DFT results

rhombohedral Ca₂Pd₃Pt (space group #166)
functional: r²SCAN
quadrupole coupling size (Pd): 173 MHz
highest NQR line (Pd): 51.7 MHz

RbYbInSe3 (space group Cmcm)
functional: r2SCAN+rVV10
quadrupole coupling size (In): 188 MHz
highest NQR line (In): 30.6 MHz

monoclinic Y₆Ga₂O (space group #14)
functional: r²SCAN
quadrupole coupling size (O): 0.781 MHz
highest NQR line (O): 0.222 MHz

orthorhombic CaMgPtGa₂ (space group #44)
functional: r²SCAN
quadrupole coupling size (Mg): 4.95 MHz
highest NQR line (Mg): 1.39 MHz